First-principles data

Q: What does PBEsol give for hexagonal IrAl3 in P63/mmc, No. 194?
A: The electronic density of states near the Fermi level (within about 0.4 eV) is 0.229 states/eV per atom.

Task: estimate the r2SCAN+SOC result for cubic ZrIr2Zn (110) in Fm-3m, No. 225 (8.9 Å film).
Answer: work function 4.39 eV

Task: estimate the SCAN+rVV10 result for GdP in Fm-3m (remark: doubtful: it includes the strain energy of another functional's geometry).
Answer: ΔH_f -1.72 eV atom⁻¹

Q: What does r²SCAN give for orthorhombic NbRhNi2 (001) in Pmmn, No. 59 (9.2 Å film)?
A: The work function is 4.57 eV.

Task: estimate the PBEsol result for a neutral C_N center (site 1 of 2) in monoclinic Zr4Nb2C3N3 in C2/m, No. 12 (36-atom cell).
Answer: electronic density of states near the Fermi level (within about 0.4 eV) 0.278 states/eV per atom

Task: estimate the r²SCAN result for a Ge_C center (site 2 of 8) in monoclinic WSi7C8 in Pm, No. 6 (1 in 16).
Answer: substitutional energy 4.32 eV

Task: estimate the PBEsol result for a Pb_Ti center in γ-titanium monoaluminide (1 in 16).
Answer: electronic density of states near the Fermi level (within about 0.4 eV) 0.828 states/eV per atom

Q: What does LDA give for monoclinic ordered ZnTe0.375Se0.625 in Cm, No. 8?
A: The average electron effective mass is 0.16 m_0.